Calculated properties

HISS predicts that the (100) ZrAu₂ surface (#139) (thickness t = 7.1 Å) has an E_vac − EF of 4.08 eV.
DFT-PBEsol gives the (112̄0) CoPdNi₃ surface (#160) (thickness t = 6.3 Å) an E_vac − EF of 4.63 eV.